DFT results

We ran LAK on r²SCAN geometries on a Zn atom (bonded to 4 O; 1.94 Å from the defect) at an O vacancy (charge +2; the missing O was bonded to 2 Ga and 1 Zn; nearest metals Ga at 1.6 Å, Zn at 1.9 Å, Zn at 2.5 Å, Ga at 2.8 Å and Zn at 3.1 Å) in amorphous-phase InGaZnO<sub>4</sub> (remark: such values missed their lab check; a learned potential made the glass; includes a lasting rearrangement of the glass) and found that its C_Q(⁶⁷Zn) is -20.2 MHz.